Simulation summary

PBE gives a (11-20)-oriented surface of FeCoNi in P3m1, trigonal (film thickness 4.0 Å) a calculated band gap of 0.00 eV.

PBEsol gives HfSn2GeO8 in P2/m, monoclinic a mean distance from Sn to its 6 nearest neighbours of 2.064 Å and a mean distance from Ge to its 6 nearest neighbours of 1.941 Å.